Simulation summary

RP-phase Sr2TiO4, stress σ = 0 by HSE06 on r2SCAN+rVV10 geometries (remark: not checked against measurements) → energy relative to 1 perovskite SrTiO3 + 1 rock-salt SrO -207.7 meV per formula unit